DFT results

[transition-state theory on optB88-vdW//r2SCAN+rVV10] clean TiN(100) surface, reaction [CH3O3S]* + MoCl5 → Cl* + [CH3O3S]MoCl4* at a full inhibitor layer of methanesulfonic acid (bound by MeSO3H → CH3SO3* + ½ H2; 5.6 per nm²), supercell area 1.78 nm², p_gas = 10 Pa (remark: not checked against measurements; from a constrained structure, not a true saddle; the adsorbed precursor is ionized, so this holds only at about one per cell; the final products' energy is unknown; with estimated vibrations): common logarithm of the net per-site reaction rate in s⁻¹ at 250 °C, competition from other reactions ignored = -38.0, common logarithm of the net per-site reaction rate in s⁻¹ at 400 °C, competition from other reactions ignored = -30.1, common logarithm of the net per-site reaction rate in s⁻¹ at 550 °C, competition from other reactions ignored = -25.0
[transition-state theory on r2SCAN+rVV10] amorphous SiO2 film surface with an areal OH density of 4.1/nm², reaction O-H* + Ru(EtCp)2 → O-Ru(EtCp)* + EtCpH (Ru(EtCp)2 = bis(ethylcyclopentadienyl)ruthenium) at a full inhibitor layer of (tert-butyl)(dimethylamino)dimethylsilane (bound by SiMe2(tBu)(NMe2) + H* → SiC6H15* + C2H7N; 2.1 per nm²), less one molecule per cell,, supercell area 1.45 nm², p_gas = 10 Pa (remark: not checked against measurements; one patch of a glass that a learned potential made; the slab has a lower form; with estimated vibrations): −k_B d ln k_des/d(1/T) of the gaseous product at 250 °C = 0.95 eV, log10 of the prefactor of desorption of the gaseous product in s⁻¹ at 250 °C = 20.5, decadic logarithm of the rate constant for release of the gaseous product from the surface in s⁻¹ at 250 °C = 11.3
[optB88-vdW//r2SCAN+rVV10] clean (111) facet of Cu, reaction [C6H5N]H* + HfCp(OMe)3 → [C6H5N]Hf(C5H5)(OMe)2* + MeOH (HfCp(OMe)3 = (cyclopentadienyl)trimethoxohafnium) at a full inhibitor layer of aniline (bound by aniline → C6H6N* + ½ H2; 5.4 per nm²), less one molecule per cell,, A = 1.48 nm² per cell (remark: not checked against measurements): apparent activation energy relative to the separated reactants = 2.09 eV, transition-state energy relative to the adsorbed state = 2.82 eV, energy of the adsorbed products relative to the separated reactants = 1.84 eV, energy of the separated products relative to the separated reactants = 2.57 eV
[optB88-vdW//r2SCAN+rVV10] amorphous HfO2 film surface with an areal OH density of 6.7/nm², reaction O-H* + HfCl4 → O-HfCl3* + HCl at a full inhibitor layer of pinacolborane (bound by HBpin + H* → BC6H12O2* + H2; 3.3 per nm²), less one molecule per cell,, A = 1.19 nm² per cell (remark: not checked against measurements; one patch of a glass that a learned potential made; the top may be a constrained point on the way into the layer): apparent activation energy relative to the separated reactants = -0.62 eV, ΔE_TS = E_TS(with inhibitor) − E_TS(without inhibitor), best site on each surface = 0.87 eV
[transition-state theory on optB88-vdW//r2SCAN+rVV10] bare Co(0001), dimethylbis(methylcyclopentadienyl)hafnium adsorbed, 1.47 nm² cell (remark: not checked against measurements): Arrhenius desorption activation energy of the intact molecule at 250 °C = 1.06 eV, common logarithm of k_des in s⁻¹ for the molecularly adsorbed species leaving intact at 150 °C = 7.2, common logarithm of k_des in s⁻¹ for the molecularly adsorbed species leaving intact at 250 °C = 9.6, common logarithm of k_des in s⁻¹ for the molecularly adsorbed species leaving intact at 350 °C = 11.3, common logarithm of k_des in s⁻¹ for the molecularly adsorbed species leaving intact at 450 °C = 12.4
[transition-state theory on HSE06-D3(BJ)//r2SCAN+rVV10] H-passivated Si(110) with a single H bonded to every outermost Si atom, reaction GeCl4 → GeCl3* + Cl* (opening one of the surface's Si-Si bonds), supercell area 1.25 nm², p_gas = 10 Pa (remark: r2SCAN+rVV10 missed its lab check on sticking probabilities; a lower path may exist; a structure isn't fully relaxed; with estimated vibrations): log k (base 10, k in s⁻¹) for the surface reaction from the adsorbed state at 250 °C = -18.7
[RPBE//r2SCAN+rVV10] O-precovered Mo(110) (θ = 0.5 ML, threefold hollows, 2×1 structure), reaction Ru(tmm)(CO)3 → Ru(CO)3* + tmm* (Ru(tmm)(CO)3 = tricarbonyl(trimethylenemethane)ruthenium), A = 1.12 nm² per cell (remark: r2SCAN+rVV10 missed its lab check on barriers; crowded by its periodic images): apparent activation energy relative to the separated reactants = 2.24 eV, largest barrier from any local minimum along the path = 0.99 eV
[r2SCAN+rVV10] bare Ru(0001), reaction SiH(NMe2)3 → Si(NMe2)3* + H* (SiH(NMe2)3 = tris(dimethylamino)silane) at a full inhibitor layer of butanethiol (bound by BuSH → C4H9S* + ½ H2; 5.7 per nm²), less one molecule per cell,, 1.57 nm² cell: r‡(Si–H) for the reacting atoms = 1.59 Å, r‡(Si–Ru) for the reacting atoms = 3.02 Å, r‡(H–Ru) for the reacting atoms = 1.80 Å
[r2SCAN+rVV10] hydroxylated ZrO2(-111) in the monoclinic phase, with 4.5 bridging OH/nm², reaction O-H* + Zr(NMe2)4 → O-Zr(NMe2)3* + HNMe2 (Zr(NMe2)4 = tetrakis(dimethylamido)zirconium) at a full inhibitor layer of acetylacetone (enol) (bound by Hacac + OH* → C5H7O2* + H2O; 3.0 per nm²), A = 1.33 nm² per cell (remark: the inhibitors move aside, over an unknown barrier): Bader charge on the reacting O atom in the transition state = -1.28 e, Bader charge on the reacting H atom in the transition state = 0.47 e, Bader charge on the reacting Zr atom in the transition state = 2.39 e, Bader charge on the reacting N atom in the transition state = -1.22 e
[optB88-vdW//r2SCAN+rVV10] Si0.5Ge0.5(100), with OH on each dimer's Si and H on its Ge, on alternate sides of the row, reaction Ru(EtCp)2 → Ru(EtCp)* + EtCp* (with further changes of bonds, opening one of the surface's Si-Ge bonds; Ru(EtCp)2 = bis(ethylcyclopentadienyl)ruthenium), 1.22 nm² cell (remark: not checked against measurements; one random arrangement of the alloy): energy of the adsorbed products relative to the separated reactants = 0.34 eV
[transition-state theory on r2SCAN+rVV10] clean (110) facet of W, reaction AlCl3 → AlCl2* + Cl* at a full inhibitor layer of butanethiol (bound by BuSH → C4H9S* + ½ H2; 6.1 per nm²), less one molecule per cell,, supercell area 1.48 nm², p_gas = 10 Pa (remark: not checked against measurements; from a constrained structure, not a true saddle; the inhibitors move aside, over an unknown barrier; the rate leaves out the wait in a deeper state, so may be far too fast; the reference layer relaxed to a lower form; the top may be a constrained point on the way into the layer; with estimated vibrations): common logarithm of the net per-site reaction rate in s⁻¹ at 150 °C, competition from other reactions ignored = -5.3, common logarithm of the net per-site reaction rate in s⁻¹ at 250 °C, competition from other reactions ignored = -4.3, common logarithm of the net per-site reaction rate in s⁻¹ at 350 °C, competition from other reactions ignored = -3.6
[transition-state theory on HSE06-D3(BJ)//r2SCAN+rVV10] OH/NH-covered β-Si3N4(0001), with 6.0 OH nm⁻² and 6.0 NH nm⁻², reaction O-H* + Ru(EtCp)(dmpd) → O-Ru(dmpd)* + EtCpH (Ru(EtCp)(dmpd) = (2,4-dimethylpentadienyl)(ethylcyclopentadienyl)ruthenium), supercell area 1.50 nm², p_gas = 10 Pa (remark: r2SCAN+rVV10 missed its lab check on sticking probabilities; the slab has a lower form): log k (base 10, k in s⁻¹) for the surface reaction from the adsorbed state at 250 °C = -5.2
[r2SCAN+rVV10] hydroxylated w-ZnO(0001) with 5.6 bridging OH nm⁻², reaction Hf(NMe2)4 → Hf(NMe2)3* + NMe2* (Hf(NMe2)4 = tetrakis(dimethylamido)hafnium) at a full inhibitor layer of (dimethylamino)trimethylsilane (bound by SiMe3(NMe2) + H* → SiC3H9* + C2H7N; 2.8 per nm²), less one molecule per cell,, A = 1.44 nm² per cell (remark: not checked against measurements; a surface atom is drawn up, over an unknown barrier; other bonds change too; the polar slab has an unscreened field): energy of the adsorbed products relative to the separated reactants = -2.03 eV
[rev-vdW-DF2//r2SCAN+rVV10] amorphous Al2O3 carrying chemisorbed O-Ru(C6H6)(chd·H)* (from Ru(C6H6)(chd) + O-H*, H added to chd), 7.2 OH per nm², H2 adsorbed, A = 1.11 nm² per cell (remark: not checked against measurements; one patch of a glass that a learned potential made; the slab has a lower form): adsorption energy for molecular (undissociated) adsorption, negative if favourable = -0.11 eV
[r2SCAN+rVV10] clean (111) facet of Pt, reaction [C5H4N]* + MoO2Cl2 → Cl* + [C5H4N]MoO2Cl* at a full inhibitor layer of pyridine (bound by pyridine → C5H4N* + ½ H2; 4.2 per nm²), A = 1.67 nm² per cell (remark: not checked against measurements; an unconfirmed saddle; the adsorbed precursor is ionized, so this holds only at about one per cell): transition-state energy relative to the adsorbed state = 1.68 eV
[optB88-vdW//r2SCAN+rVV10] wz-CoO(0001) with 5.7 bridging OH nm⁻², as a model of the native oxide on cobalt, reaction Ru(tmm)(CO)3 → C7H5O3Ru* + H* (by C-H scission, and then H2O leaves to the gas; Ru(tmm)(CO)3 = tricarbonyl(trimethylenemethane)ruthenium) at a full inhibitor layer of aniline (bound by aniline + OH* → C6H6N* + H2O; 3.6 per nm²), A = 1.40 nm² per cell (remark: not checked against measurements; from a constrained structure, not a true saddle; this method nearly closes the oxide's gap): apparent activation energy relative to the separated reactants = 1.03 eV, transition-state energy relative to the adsorbed state = 1.84 eV, ΔE_TS = E_TS(with inhibitor) − E_TS(without inhibitor), best site on each surface = 0.83 eV